Task: estimate the r2SCAN on HSE06 geometries result for V$_{O}$ in alpha-quartz SiO$_2$ in P3$_2$21, no. 154 (charge -1, spin 1/2, about C1 symmetry, nucleus: O with 2 Si at 1.60 to 1.70 Å, 3.8 Å from the atom with the most spin) (remark: a lower, rearranged state exists).
Answer: quadrupole coupling eQVzz/h of ¹⁷O -3.99 MHz and net spin on the atom (in its Voronoi cell) 0.082 electrons

Task: estimate the HSE06 result for Fe$_{i}$ in monoclinic HfO$_2$ (charge +1, spin 3/2, about Ci symmetry, nucleus: O with 1 Fe at 2.01 Å and 3 Hf at 2.09 to 2.18 Å, 2.01 Å from the atom with the most spin, mean of 2 alike) (remark: the sign means little, as η is near 1).
Answer: quadrupole coupling eQVzz/h of ¹⁷O -1.26 MHz and field-gradient asymmetry η 0.91

Q: What does r2SCAN on HSE06 geometries give for V$_{Mg}$ in periclase (MgO) (charge -1, spin 1/2, about C4v symmetry, nucleus: O with 5 Mg at 2.14 to 2.22 Å, with the most spin) (remark: HSE06, which gave the structure, may spread the hole too far)?
A: The quadrupole coupling eQVzz/h of ¹⁷O is -10.5 MHz and the net spin on the atom (in its Voronoi cell) is 0.578 electrons.

Q: What does r2SCAN on HSE06 geometries give for Ti on Hf's site in HfZrO4 in Pc (polar orthorhombic phase, Hf and Zr in alternate (001) planes, charge +1, spin 1/2, about C1 symmetry, nucleus: O with 1 Ti at 1.89 Å, 1 Zr at 2.25 Å and 1 Hf at 2.52 Å, 2.29 Å from the atom with the most spin) (remark: a lower, rearranged state exists)?
A: The quadrupole coupling eQVzz/h of ¹⁷O is -5.33 MHz and the net spin on the atom (in its Voronoi cell) is 0.363 electrons.

Q: What does r2SCAN on HSE06 geometries give for C on Al's site next to interstitial H in α-Al2O3 in R-3c (charge +1, spin 1/2, about C1 symmetry, nucleus: O with 1 C at 1.40 Å and 1 Al at 1.99 Å, 1.4 Å from the atom with the most spin) (remark: this charge is never the stable one)?
A: The quadrupole coupling eQVzz/h of ¹⁷O is -8.60 MHz and the net spin on the atom (in its Voronoi cell) is 0.057 electrons.

Q: What does r2SCAN on HSE06 geometries give for Mg on Ti's site in rutile TiO2 in P42/mnm (charge -1, spin 1/2, about Cs symmetry, nucleus: O with 3 Ti at 1.93 to 1.99 Å, 2.72 Å from the atom with the most spin, mean of 2 alike) (remark: this charge is never the stable one)?
A: The quadrupole coupling eQVzz/h of ¹⁷O is 1.49 MHz and the net spin on the atom (in its Voronoi cell) is 0.040 electrons.

Task: estimate the r2SCAN on HSE06 geometries result for the Ge$_{Ga}$–V$_{Ga}$ pair in monoclinic Ga$_2$O$_3$ (charge 0, spin 1, on the Ga site with 4 O at a mean 1.84 Å and the Ga site with 4 O at a mean 1.84 Å, about C2h symmetry, nucleus: O with 2 Ga at 1.98 Å, with the most spin, mean of 2 alike).
Answer: quadrupole coupling eQVzz/h of ¹⁷O -14.1 MHz and net spin on the atom (in its Voronoi cell) 0.900 electrons

Task: estimate the r2SCAN on HSE06 geometries result for interstitial N in InGaZnO4 in P2/m (Ga and Zn ordered in rows, charge +2, spin 1/2, about Cs symmetry, nucleus: O with 1 N at 1.33 Å, 1 Ga at 2.09 Å and 2 In at 2.37 to 2.39 Å, 1.33 Å from the atom with the most spin).
Answer: quadrupole coupling eQVzz/h of ¹⁷O -10.9 MHz and net spin on the atom (in its Voronoi cell) 0.165 electrons

Q: What does HSE06 give for a vacancy of In in bixbyite In2O3 in Ia-3 (charge +1, spin 1, on the In site with 6 O at a mean 2.19 Å, about C1 symmetry, nucleus: O with 1 O at 1.31 Å and 1 In at 2.47 Å, 3.66 Å from the atom with the most spin, mean of 2 alike) (remark: a lower, rearranged state exists; the state is in doubt; the sign means little, as η is near 1)?
A: The quadrupole coupling eQVzz/h of ¹⁷O is -14.0 MHz and the field-gradient asymmetry η is 0.97.

Q: What does r2SCAN on HSE06 geometries give for the V$_{Sr}$–H$_{i}$ pair in antiferrodistortive SrTiO$_3$ (charge 0, spin 1/2, about C1 symmetry, nucleus: O with 2 Ti at 1.88 to 1.98 Å and 3 Sr at 2.61 to 2.78 Å, 2.77 Å from the atom with the most spin) (remark: this charge is never the stable one; some of the distortion may be the host's own; the sign means little, as η is near 1)?
A: The quadrupole coupling eQVzz/h of ¹⁷O is -1.03 MHz.